DFT results

rev-vdW-DF2 run on the reaction SiCl2OC(CH3)(CHC(CH3)(O))* → acac* + SiCl2* on Ni/Si-terminated NiSi(010) (axes b < a < c), acac: acetylacetonate (remark: this method missed its lab check; the barrier may be too low, as DFT didn't follow the whole path) finished: activation barrier from the adsorbed reactant = 0.29 eV
r2SCAN+rVV10//rev-vdW-DF2 run on reaction Ru(C6H6)(chd)* → Ru(cyclo[CCHCHCHCHCH])(chd)* + H* on Ru(0001) precovered with 10.1 H per nm², 1.59 nm² cell, chd: 1,3-cyclohexadiene (remark: the same calculation in rev-vdW-DF2 missed its lab check on clean surfaces' barriers; the search may have missed a lower arrangement of the layer) finished: activation barrier from the adsorbed reactant = 0.81 eV, energy of the transition state less that on the clean surface, both relative to the gas = 0.39 eV
optB88-vdW//rev-vdW-DF2 run on splitting of CCCCC* into CCC* and C2* on the TaSi2(10-12) surface with silicon as the outermost layer (remark: the same calculation in rev-vdW-DF2 missed its lab check; the surface itself rearranges) finished: activation barrier from the adsorbed reactant = 0.68 eV
r2SCAN+rVV10//rev-vdW-DF2 run on surface reaction Al(CH3)3_ads → Al(CH3)2_ads + CH3_ads at the Al/Ni-terminated (110) surface of NiAl (remark: the same calculation in rev-vdW-DF2 missed its lab check) finished: activation barrier from the adsorbed reactant = 0.06 eV, energy of the transition state relative to the gas-phase reactant = -1.02 eV
optB88-vdW//rev-vdW-DF2 run on SiHOC(CH3)(CHC(CH3)(O))* → SiOC(CH3)(CHC(CH3)(O))* + H* on Si-terminated CoSi2(111) (remark: the same calculation in rev-vdW-DF2 missed its lab check) finished: activation barrier from the adsorbed reactant = 1.06 eV
r2SCAN+rVV10//rev-vdW-DF2 run on reaction Ti(N(CH3)2)2Cl* → Ti(N(CH3)2)Cl* + N(CH3)2* on Si-terminated C54-TiSi2(111) (remark: the same calculation in rev-vdW-DF2 missed its lab check) finished: activation barrier from the adsorbed reactant = 0.06 eV
rev-vdW-DF2 run on reaction Al(EtCp)Cl2* → Al(EtCp)Cl* + Cl* on Al-terminated RuAl(100) (remark: this method missed its lab check; the saddle has no imaginary mode on a rigid slab; the top lies below the separated reactants or products) finished: activation barrier from the adsorbed reactant = 0.36 eV, energy of the transition state relative to the gas-phase reactant = -2.13 eV
optB88-vdW//rev-vdW-DF2 run on reaction Ti(N(CH3)2)4* → Ti(CH3NCH2)(N(CH3)2)3* + H* on Si-terminated TiSi(210) (axes b < c < a) (remark: the same calculation in rev-vdW-DF2 missed its lab check) finished: activation barrier from the adsorbed reactant = 0.75 eV, energy of the transition state relative to the gas-phase reactant = -1.30 eV